DFT results

Task: estimate the r²SCAN+rVV10 result for a random alloy of Cd0.896Zn0.104S in P63mc.
Answer: E_f -0.80 eV per atom

Task: estimate the r²SCAN+rVV10 result for rhombohedral BiInSe3 in R3m.
Answer: E_f -0.55 eV per atom

Q: What does r²SCAN give for a randomly substituted solid solution of Zn0.5Cd0.5GeP2 in I-42d?
A: The E_f is -0.22 eV per atom.

Q: What does r²SCAN give for monoclinic Sr2InTaO6 in C2/m?
A: The E_f is -2.97 eV per atom.

Q: What does r²SCAN give for scheelite scandium orthovanadate?
A: The E_f is -3.11 eV per atom.

Task: estimate the r²SCAN result for a randomly substituted solid solution of Sc0.25Y0.75B12 in Fm-3m.
Answer: E_f -0.26 eV per atom

Task: estimate the r²SCAN+rVV10 result for a randomly substituted solid solution of Ti0.633Hf0.367S3 in P21/m.
Answer: E_f -1.24 eV per atom

Q: What does r²SCAN+rVV10 give for rhombohedral Y4As3 in R-3m?
A: The E_f is -1.51 eV per atom.

Task: estimate the r²SCAN+rVV10 result for hexagonal Sc2SbTe in P63/mmc.
Answer: E_f -1.29 eV per atom

Q: What does r²SCAN+rVV10 give for orthorhombic Ag2SnSe2S in Cmc21?
A: The E_f is -0.27 eV per atom.

Task: estimate the r²SCAN result for TmMoO4F in C2/m.
Answer: E_f -3.08 eV per atom

Q: What does r²SCAN give for triclinic GeAt4O12 in P-1?
A: The E_f is -0.54 eV per atom.

Task: estimate the r²SCAN+rVV10 result for orthorhombic CdSnAsP in I212121.
Answer: E_f -0.17 eV per atom

Task: estimate the r²SCAN result for a randomly substituted solid solution of Hf0.25Ti0.75P2 in Pnma.
Answer: E_f -0.90 eV per atom

Q: What does r²SCAN give for hexagonal MoIr3 in P63/mmc?
A: The E_f is -0.36 eV per atom.

Task: estimate the r²SCAN result for a random alloy of Ti2.5Nb2.5Te4 in I4/m.
Answer: E_f -0.63 eV per atom

Q: What does r²SCAN+U give for a randomly substituted solid solution of YMn0.5Ti0.5O3 in Pnma?
A: The E_f is -3.38 eV per atom.

Task: estimate the r²SCAN result for a randomly substituted solid solution of Mn0.25Nb0.75NiP in Pnma.
Answer: E_f -0.83 eV per atom

Q: What does r²SCAN+rVV10 give for HfP2S6 in R3?
A: The E_f is -0.79 eV per atom.

Q: What does r²SCAN give for Al2GeO4F2 in Pnma?
A: The E_f is -3.04 eV per atom.

Task: estimate the r²SCAN result for a randomly substituted solid solution of Gd1.75La0.25O3 in P-3m1.
Answer: E_f -3.68 eV per atom

Task: estimate the r²SCAN+rVV10 result for Tl2AgBr2Cl in Cmc21.
Answer: E_f -0.81 eV per atom

Task: estimate the r²SCAN+rVV10 result for rhombohedral lutetium trichloride in R-3.
Answer: E_f -2.62 eV per atom
In the lab, LuCl3 (γ) shows a formation enthalpy of -227.9 kcal/mol (298 K).

Q: What does r²SCAN+rVV10 give for triclinic C22H24Er2O16 in P-1?
A: The E_f is -0.85 eV per atom.

Q: What does r²SCAN give for Ag2Cu(NO3)4 in P-1?
A: The E_f is -0.34 eV per atom.

Task: estimate the r²SCAN result for hexagonal BiInO2 in P63/mmc.
Answer: E_f -1.36 eV per atom

Q: What does r²SCAN+rVV10 give for monoclinic diarsenic triselenide in P21/m?
A: The E_f is -0.11 eV per atom.
As measured, As2Se3 (phase not stated) has a formation enthalpy of -103 kJ/mol, or -0.2135 eV/atom (single crystal, 298.15 K, uncertainty 21 kJ/mol, direct synthesis calorimetry).

Task: estimate the r²SCAN+rVV10 result for a randomly substituted solid solution of Zn0.5Cd0.5Se in P63mc.
Answer: E_f -0.76 eV per atom

Q: What does r²SCAN give for Sr6Cr2RuO12 in C2/m?
A: The E_f is -2.69 eV per atom.

Task: estimate the r²SCAN result for a randomly substituted solid solution of Pd0.778Mn0.222NiAs in P-62m.
Answer: E_f -0.32 eV per atom

Q: What does r²SCAN give for a random alloy of AlNb0.25Ta0.75O4 in C2/m?
A: The E_f is -3.17 eV per atom.

Task: estimate the r²SCAN+U result for triclinic BaFe2(P2O7)2 in P-1.
Answer: E_f -2.50 eV per atom